Crystal  Symmetry  Theory  Result  measured
InVTe₂O₈  P2₁/c, no. 14  r²SCAN+rVV10  density 5.48 g/cm³; energy above competing phases -17 meV/atom; cohesive energy 4.68 eV/atom  density = 5.391 g/cm³ (X-ray density)
InTe  P63/mmc  DFT-r2SCAN  density 5.35 g/cm³; cohesive energy 2.81 eV/atom  InTe (tetragonal, I4/mcm): density = 6.29 g/cm³
Sc₃RuBr₄  Pnma, no. 62  DFT-r2SCAN  density 4.30 g/cm³; energy above competing phases 39 meV/atom; cohesive energy 4.44 eV/atom; states at Fermi level 0.23 per eV per atom  -
Y₂Ni₂In  Cmmm, no. 65  DFT-PBEsol  density 6.91 g/cm³; energy above competing phases -29 meV/atom; states at Fermi level 0.56 per eV per atom  -
NiCu₁₂Ga₃  P6₃/mmc, no. 194  DFT-r2SCAN  density 9.01 g/cm³; energy above competing phases 39 meV/atom; cohesive energy 3.81 eV/atom; states at Fermi level 0.33 per eV per atom  -
YGaS₂  R3̄m, no. 166  r²SCAN+rVV10  density 3.93 g/cm³; energy above competing phases 178 meV/atom; cohesive energy 4.91 eV/atom  -
Sr₃Ni₄  C2/m, no. 12  r²SCAN+rVV10  density 4.44 g/cm³; energy above competing phases 88 meV/atom; cohesive energy 3.57 eV/atom; states at Fermi level 0.73 per eV per atom  -
PtTe  R3̄m, no. 166  r²SCAN+rVV10  density 11.69 g/cm³; energy above competing phases -8 meV/atom; cohesive energy 4.68 eV/atom; states at Fermi level 0.44 per eV per atom  -
Na2SeS4  P21/c  r²SCAN+rVV10  density 2.52 g/cm³; energy above competing phases 39 meV/atom; cohesive energy 3.04 eV/atom  -
NbAg  P4/nmm, no. 129  DFT-r2SCAN  density 9.29 g/cm³; energy above competing phases 258 meV/atom; cohesive energy 4.38 eV/atom; states at Fermi level 0.76 per eV per atom  -
NaSn₂F₉  P3̄c1, no. 165  DFT-r2SCAN  density 4.12 g/cm³; energy above competing phases -8 meV/atom; cohesive energy 4.04 eV/atom  -
BaLaAgTe3  Cmcm  r²SCAN+rVV10  density 6.22 g/cm³; energy above competing phases -35 meV/atom; cohesive energy 4.42 eV/atom  -
Ga2Ta3W3N9  P31m  DFT-r2SCAN  density 10.00 g/cm³; energy above competing phases 223 meV/atom; cohesive energy 6.32 eV/atom; states at Fermi level 0.17 per eV per atom  -
H₂SiCO  Pnma, no. 62  r²SCAN+rVV10  density 2.00 g/cm³; energy above competing phases 36 meV/atom; cohesive energy 5.08 eV/atom  -
CaGa₂SiO₆  P2₁/c, no. 14  DFT-r2SCAN  density 4.51 g/cm³; energy above competing phases 25 meV/atom; cohesive energy 5.62 eV/atom  -
LaZnSbO  P4/nmm, no. 129  r²SCAN+rVV10  density 6.73 g/cm³; cohesive energy 4.85 eV/atom  -